Sc2O2S [P63/mmc], carriers: electrons, per-atom: 0.02 / r2SCAN / SC transition temperature (r2SCAN, electron-doped, 0.02 e⁻/atom): 0.8 K / r2SCAN superconducting transition temperature from anisotropic theory with 0.02 added electrons per atom: 0.7 K / EPC constant λ at an n-type doping level of 0.02 electrons/atom (r2SCAN): 0.35 / logarithmic moment ω_log of the r2SCAN Eliashberg spectral function at a doping level of 0.02 e⁻/atom: 46.5 meV